{"formula": "hydroxylated m-ZrO2(-111) slab carrying 4.5 bridging OH per nm²", "case": "dichlorobis(cyclopentadienyl)hafnium adsorbed, 1.33 nm² cell, gas at 10 Pa", "xc": "transition-state theory on optB88-vdW//r2SCAN+rVV10", "remark": "not checked against measurements; includes a rearrangement of the surface", "log10 θeq of the intact molecule at 250 °C, neglecting reactions": -0.1}
{"formula": "methylated a-SiO2 slab modeling SiOCH, bearing 2.8 Si-CH3 groups and 1.4 OH groups per nm²", "case": "Si2Cl6 adsorbed on a full inhibitor layer of (dimethylamino)trimethylsilane (bound by SiMe3(NMe2) + H* → SiC3H9* + C2H7N; 0.7 per nm²), 1.45 nm² cell, gas at 10 Pa", "xc": "transition-state theory on rev-vdW-DF2//r2SCAN+rVV10", "remark": "not checked against measurements; one patch of a glass that a learned potential made; the slab may have a lower form; with estimated vibrations", "log10 θeq of the intact molecule at 400 °C, neglecting reactions": -10.4}